crystal	space group	method	result
Bi2GeO5	Cmc21, #36	HSE	largest eigenvalue of the κl tensor at 300 K (HSE06 + BTE) 1.69 W/mK
Sc3SiN2 (10-11) surface	P63/mmc, #194	r²SCAN	surface formation energy 1.6 J m-2